First-principles data

NaSbSe2 (C2/c)
functional: r²SCAN, of the electrons alone, at long wavelengths
birefringence magnitude: 0.640
refraction index: 2.955

RbHg2GaO4 (P42/n, tetragonal)
functional: r²SCANh, of the electrons alone, at long wavelengths
birefringence magnitude: 0.289
refraction index: 1.711

NaHoF4 (P4/nbm, tetragonal)
functional: r²SCAN0, of the electrons alone, at long wavelengths
birefringence magnitude: 0.050
refraction index: 1.435
lab value: NaHoF4 (hexagonal, P-6): refractive index = 1.51 (along c)

InTaO2F2 (P4/mmm)
functional: HSE06, of the electrons alone, at long wavelengths
birefringence magnitude: 0.295
refraction index: 1.968

Ba4Mg2B3C9O15N9 (R3, rhombohedral)
functional: HSE06, of the electrons alone, at long wavelengths
birefringence magnitude: 0.256
refraction index: 1.747

Mg3ZnO4 (Pm-3m, cubic)
functional: r²SCAN, of the electrons alone, at long wavelengths
birefringence magnitude: 0.000
refraction index: 1.853

TiO2-II
functional: r²SCANh, of the electrons alone, at long wavelengths
birefringence magnitude: 0.218
refraction index: 2.485
lab value: TiO2 (phase not stated): refractive index = 2.71; TiO2 (rutile, P42/mnm): size of the birefringence = 0.285

CaCo3Ti4O12 (Im-3, cubic)
functional: HSE06, on the structure from r²SCAN+U, of the electrons alone, at long wavelengths
birefringence magnitude: 0.000
refraction index: 2.383